First-principles data

compound; symmetry; case; theory; remark; result; experimental value
Ca2NdTaO6; P21; -; r2SCAN meta-GGA; 4f moments left out; magnetic moment per atom 0.0 μB/atom; -
In3AlP4; P-43m; -; AMSET without the carriers' screening of phonons (r2SCAN's bands fitted to HSE06's, with spin-orbit coupling); -; "n-type Seebeck coefficient S (10¹⁹ cm⁻³, 900 K, AMSET) -222 uV/K; 1/τ_POP (electrons, pure crystal, 900 K) 49.9 per ps; polar optical phonon (POP) fraction of intrinsic electron scattering at 900 K 96 %; electrical conductivity at an electron concentration of 10¹⁹ cm⁻³ and 900 K (AMSET) 192 S/cm"; -
A-Nd2O3; -; -; the Bethe-Salpeter equation (on r2SCAN's bands, from G0W0's gap); 4f levels left out; theoretical first bright exciton energy (based on the G0W0 gap) 5.76 eV; -
defect zinc-blende Si3P4(100); -; -; r2SCAN meta-GGA; -; surface energy 0.8 J m-2; -
orthorhombic Ga2SiO5; Pnnm; -; r2SCAN meta-GGA; -; formation enthalpy -2.4 eV atom⁻¹; -
cubic ordered Mg0.75Zn0.25O; Pm-3m; -; PBEsol, with the gap widened to HSE06's; -; "high-frequency dielectric constant with the band gap corrected to the HSE06 value 3.3; static dielectric constant with the band gap corrected to the HSE06 value 12.7"; -
tetragonal Ti2MoAu; P4/mmm; -; r2SCAN meta-GGA; -; "density 9.94 g cm⁻³; formation energy with respect to competing phases -34 meV per atom; cohesive energy (E_coh) 4.98 eV atom⁻¹; density of states at the Fermi level 0.79 per eV per atom"; -
rhombohedral GeSb2Te4; R3m; -; vdW-DF-cx; -; atomic volume 30 Å³/atom; -
cubic Y2Ir2O7; Fd-3m; double counting: following, kelvin: 600; r2SCAN+DMFT at 600 K; -; proportion of states on the magnetic ions at the poorer edge of the DMFT band gap, defined as 0 if the gap is absent or set by a broad band 0.00 %; -
X2 phase Y2SiO5; -; -; HSE06 hybrid DFT; -; largest principal value of the lattice thermal conductivity tensor at 300 K (HSE06, phonon BTE) 3.97 W m⁻¹ K⁻¹; -
trigonal Mn3Se2S4; P3m1; -; r2SCAN meta-GGA; -; bulk modulus 26 GPa; -
Th2Au3Al4Si2; Cmmm; (061) surface; r2SCAN meta-GGA; -; electron work function 4.0 eV; -
N-Nb2O5; -; -; HSE06 hybrid DFT; -; theoretical direct band gap 3.48 eV; Nb2O5 (orthorhombic, Pbam): band gap 3.5 eV
CuAl2-type Fe2B; -; -; r2SCAN, with independent particles; -; "imaginary refractive index k of the film at 248 nm 2.11; film RI at 248 nm 1.93"; -
trigonal GaGeO3; P-31m; -; DD-RSH-CAM with spin-orbit coupling; -; theoretical band gap 5.6 eV; -
Rb2GeSe3; C2/m; -; r2SCAN+rVV10; -; theoretical band gap 1.8 eV; -
CsPtHg3; Pm-3m; -; r2SCAN meta-GGA; -; magnetic moment per atom 0.0 μB/atom; -
alpha-GeSe; Pnma; temperature: 300, bands: hse06, carriers: holes, doping: 19; r2SCAN's bands fitted to HSE06's (with spin-orbit coupling); -; band-gap energy of the bands employed, from HSE06 with spin-orbit coupling (SOC) 1.36 eV; -
tetragonal Sr5Sn3; I4/mcm; wavelength: 633, thickness: 10; DFT (PBEsol); -; "average 400–700 nm optical absorption per particle volume for a small spherical nanoparticle in water 21.0 μm² per μm³; average 700–1350 nm optical absorption per particle volume for a small spherical nanoparticle in water 3.27 μm² per μm³; ⟨ε2^inter⟩ (λ = 800–2500 nm) 12.1"; -
orthorhombic KLi2P; Pmmn; -; r2SCAN meta-GGA; -; κL along the highest-κ direction at 300 K (r2SCAN, BTE) 4.75 W m⁻¹ K⁻¹; -
triclinic CuCo2(PO4)2; P-1; -; r2SCAN+U; the magnetic order is undecided; "maximum on-site magnetic moment 2.59 Bohr magnetons; volume magnetization μ0M 0.00 T; energy change from FM to the most stable non-FM ordering -10 meV per magnetic atom"; -
cubic PtIn6Ge2O9; Fm-3m; -; r2SCAN meta-GGA; -; κL along the highest-κ direction at 300 K (r2SCAN, BTE) 2.08 W m⁻¹ K⁻¹; -
Sc4OsPt3; Im-3m; -; r2SCAN meta-GGA; -; formation enthalpy -1.1 eV atom⁻¹; -
tetragonal MgZrN2; I41/amd; -; rev-vdW-DF2; -; formation enthalpy -1.6 eV atom⁻¹; -